Calculated properties

Crystal & Symmetry & Case & Method & Median free path (heat carriers) [nm] & Median speed (heat carriers) [km/s] & Median lifetime (heat carriers) [ps] \\
\hline
CrZrO4 & P2/c & at 300 K & r2SCAN+U & 30 & 4.0 & 6.1 \\
BaInIO$_6$ & P312 & T = 600 K & r²SCAN & 11 & 2.3 & 5.1 \\
Sr$_2$HfS$_4$ & Pbam & T = 300 K & r2SCAN+rVV10 & 13 & 2.2 & 6.5 \\
Ba3Sc2MoO9 & P-3m1 & at 600 K & r²SCAN & 9.5 & 3.0 & 2.9 \\